Computed values

formula  system  functional  remark  quadrupole coupling C_Q of ⁶⁷Zn [MHz]
amorphous InGaZnO4  Zn atom (bonded to 4 O at 1.89 to 2.07 Å), defect-free, melt-quenched sample 3  LAK on r²SCAN geometries  such values missed their lab check; a learned potential made the glass  -24.7